| Formula | Space group | Theory | Lowest optical phonon frequency at Γ (imaginary shown as negative) [1/cm] |
|---|---|---|---|
| Pd5Au | C2/m | EAM (force field) | 76.62 |
| LiNdSe2 | R-3m | SevenNet-0 (machine-learned potential) | 99.28 |
| Ca2AlBiO6 | I4/m | SevenNet-0 (machine-learned potential) | -152.3 |
| HfTe2 (hafnium telluride) | P-3m1 | PET-OMAD-S (machine-learned potential) | 93.71 |